Calculated properties

formula  case  theory  remark  result
theta-Al2O3 (-201) slab model (space group C2/m, 4 cation layers, no substrate)  hkl relative to a 11.8 Å × 2.9 Å × 5.6 Å cell, unpassivated  r2SCAN+rVV10  the same calculation in HSE06 missed its lab check; the k-mesh can miss a band edge  ionisation energy (from the bulk band edge, mean of both faces) 7.88 eV
a free-standing (100) film of 6 cation layers cut from cubic (fluorite, Fm-3m) CeO2  with 1 HCl taken up on each face per 29 Å² cell  one-shot HSE06 on r2SCAN+rVV10 orbitals and geometries  this method missed its lab check; sensitive to the arrangement of H; the k-mesh can miss a band edge  ionisation energy (from the bulk band edge, mean of both faces) 8.77 eV
free-standing (001) slab of antipolar orthorhombic (Pbca) ZrO2 with 6 cation layers  Miller indices on a 10.1 × 5.3 × 5.1 Å lattice, bare, 1 Ge dopant(s) on Zr sites per 53 Å², dopants in the central layers of the film  r2SCAN+rVV10  not checked against measurements; the k-mesh can miss a band edge  ionisation energy (face with the higher vacuum level) 7.08 eV; ionisation energy (face with the lower vacuum level) 6.94 eV; electron affinity (face with the higher vacuum level) 3.25 eV; electron affinity (face with the lower vacuum level) 3.11 eV; theoretical band gap (counting any surface states) 3.83 eV
a free-standing (-111) film of 6 cation layers cut from monoclinic (P21/c) Hf0.5Zr0.5O2  Hf and Zr in alternate planes, with 2 H2O taken up on each face, doped with 1 Ti for Hf per 44 Å² cell, dopants in the second cation layer at the face with the higher vacuum level before doping  one-shot HSE06 on r2SCAN+rVV10 orbitals and geometries  not checked against measurements; sensitive to the arrangement of H; the k-mesh can miss a band edge  ionisation energy (face with the higher vacuum level before doping) 7.41 eV; ionisation energy (face with the lower vacuum level before doping) 7.20 eV; electron affinity (face with the higher vacuum level before doping) 2.33 eV; electron affinity (face with the lower vacuum level before doping) 2.11 eV; theoretical band gap (counting any surface states) 5.09 eV